With r2SCAN + Landauer transport, we obtain for Mn substituting for Al at the Σ5 (210)[001] symmetric tilt grain boundary in CsCl-type NiAl (5.45 solute atoms per nm²) (remark: this method missed its lab check on pure metals' clean boundaries; what a magnetic solute adds depends strongly on the functional; may not be converged) a specific resistance of the spin-up channel of 1.95 fΩ m² and a spin-down channel area-specific resistance of 2.43 fΩ m². Calculations on a twin boundary on the (22-45) plane of WC-type TaN with PBEsol + Landauer transport (remark: the same calculation in r2SCAN missed its lab check on pure metals' clean boundaries; a lower structure may exist; sensitive to the cell, as the crystal has few channels; its magnetic state is unsure) yield a specific resistance of the spin-up channel of 120 fΩ m² and a spin-down channel area-specific resistance of 120 fΩ m².